reaction 3 RhCp(CO)2(g) + 4 SiH4(g) → Rh3Si4(s) + 3 CpH(g) + 6 CO(g) + 13/2 H2(g)
functional: CCSD(T) with measured sublimation enthalpies and rev-vdW-DF2's formation energy of the solid
enthalpy of reaction at 298 K: -3.83 eV

amorphous InGaZnO4 (a-InGaZnO4), O atom (bonded to 1 Ga and 3 Zn; 2.91 Å from the defect) at interstitial H (charge -1; as a hydroxyl; nearest metals Zn at 2.2 Å, Ga at 2.2 Å, Ga at 2.6 Å, Zn at 2.8 Å and In at 3.1 Å)
functional: HSE06 on r2SCAN geometries
remark: such values missed their lab check; a learned potential made the glass; metals trap two of the electrons, and in HSE06 such forms are almost never as stable as charge +1; includes a lasting rearrangement of the glass
C_Q(¹⁷O): -2.04 MHz

AsH3 on am-Al2O3 with a surface OH concentration of 7.2×10¹⁴ cm⁻², coverage 0.90 per nm², intact
functional: HSE06-D3//r2SCAN+rVV10
remark: not checked against measurements; one small patch, and a learned potential made the glass; the surface is metastable, as it has a lower form
Ead (negative values indicate attraction to the surface): -0.48 eV

two H trapped at one O vacancy in amorphous In–Ga–Zn–O with an In:Ga:Zn cation ratio of 2:3:1, mean over sites
functional: DD-PBE0
remark: a learned potential made the glass; not checked against measurements; in r2SCAN it would probably ionise first at some sites
smallest activation energy for an elementary H jump between metal cations, charge state 0: 1.05 eV

gaseous AlCl2(Me-amd), Me-amd: N,N'-dimethylacetamidinato
functional: PBE0-D3(BJ)
Al-Cl bond distance, center to ligand: 2.108 Å
minimum Al-N distance from the central atom to a ligand: 1.894 Å
longest Al-N bond length, centre to ligand: 1.897 Å
IAO atomic charge at the Al centre: 1.09 e
QTAIM atomic charge q(Al) at the central atom: 2.46 e

clean Ir(111), C atom (bonded to O and Mo; one of 3 alike) of intact adsorbed Mo(CO)6, coverage 0.98 per nm²
functional: r2SCAN ΔSCF on r2SCAN+rVV10 geometries
remark: not checked against measurements; at best metastable, as a reacted form is lower
C 1s core-level shift (work function of the adsorbate-free surface added) with respect to C bound to O and Mo in gaseous molybdenum hexacarbonyl: -2.20 eV
initial-state part of the C 1s shift (relative to C bonded to O and Mo in gaseous hexacarbonylmolybdenum, after adding the adsorbate-free surface's work function): 0.15 eV
final-state (screening) part of the C 1s shift (relative to C bonded to O and Mo in gaseous hexacarbonylmolybdenum, after adding the adsorbate-free surface's work function): -2.35 eV

ZrO2 (polar orthorhombic, Pca2_1) with Sc on 6.25% of cation sites and O-site vacancies of which 1.56% of O sites are compensating and 3.12% uncompensated, stress-free, one quasi-random Zr30Sc2O61 cell, single domain, axis 1 the long one and 3 along the polarization as counted from fluorite
functional: PBEsol
remark: not checked against measurements
piezoelectric coefficient e33: -1.83 C m⁻²
piezoelectric coefficient e31: -1.18 C m⁻²
piezoelectric coefficient e32: -1.61 C m⁻²
piezoelectric coefficient e15: -0.17 C m⁻²
piezoelectric coefficient e24: 0.73 C m⁻²

gas-phase dissociative ionization e⁻ + MoCp(allyl)(CO) → MoCp(allyl)⁺ + CO + 2 e⁻
functional: B2GP-PLYP-D3(BJ)//ωB97X-D3(BJ)
remark: not checked against measurements; a ground state's spin is unsure
thermochemical onset at 0 K: 8.28 eV

NH3-assisted hydrolysis of the Si–O bond in the SiO2 cluster model SiF3-OSiH3 in aqueous solution, 3 further explicit waters, etchant at 1 mol/L, associative path
functional: ωB97M-V/SMD//B3LYP-D4
remark: this method missed its lab check; no saddle was found, so a constrained structure stands in for it; in ωB97M-V/SMD it lies below a neighboring minimum, so is no barrier from that side
relative Gibbs energy of TS1 (Si-O formation, 25 °C, separated reactants taken as zero): 28.9 kJ mol⁻¹

amorphous InGaZnO_x (In/Ga/Zn molar ratio 1/1/4), defect-free
functional: LAK on r2SCAN geometries
remark: such values missed their lab check; a learned potential made the glass
¹⁷O C_Q magnitude averaged over sites and over 4 quenched models: 2.89 MHz
¹⁷O NMR quadrupolar coupling C_Q (mean absolute value, minimum over 4 melt-quench models): 2.82 MHz
average magnitude of the ¹⁷O quadrupole coupling constant C_Q, highest of 4 melt-quenched structures: 2.93 MHz
scatter (1σ) of the mean size of the quadrupole coupling C_Q of ¹⁷O (over 4 quenched samples): 0.05 MHz
mean size of the quadrupole coupling C_Q of ⁶⁷Zn (mean over 4 quenched samples): 20.1 MHz
mean size of the quadrupole coupling C_Q of ⁶⁷Zn (lowest of 4 quenched samples): 18.6 MHz

amorphous In-Ga mixed oxide with a molar In-to-Ga ratio of 1:2, O atom (of those within 4 Å) whose 1s level changes most at an O vacancy (charge 0)
functional: r2SCAN
remark: such values missed their lab check; a learned potential made the glass; some sites include a lasting rearrangement of the glass
average absolute ¹⁷O quadrupole coupling constant C_Q for 9 sites: 4.73 MHz
9-site minimum of the magnitude of C_Q = eQV_zz/h for O-17: 2.71 MHz
max abs(C_Q) of ¹⁷O over 9 sites: 5.99 MHz
SD (1σ) of abs(C_Q) for ¹⁷O over 9 sites: 1.07 MHz
¹⁷O C_Q magnitude (mean of the 3 sites with 2 In and 1 Ga neighbors): 4.80 MHz
¹⁷O C_Q magnitude (mean of the 3 sites with 1 In and 2 Ga neighbors): 4.55 MHz

SiO2 on the (0001) and (000-1) surfaces of 4H-SiC, Si atom (bonded to 1 O at 1.69 Å, 1 H at 1.72 Å and 3 C at 1.90 to 1.91 Å; bonded to the added H; 0.8 Å into the 4H-SiC from the interface at the Si face (0001) of 4H-SiC) at interstitial H (charge -1; 2.5 Å into the 4H-SiC from the interface at the Si face (0001) of 4H-SiC) in a stack
functional: HSE06 ΔSCF
remark: atoms' shifts narrowly missed their lab check; one small model of the interface; the frozen core made Si's shifts 12% too large in test molecules
defect-induced shift in the Si 2p binding energy of the same atom: -0.84 eV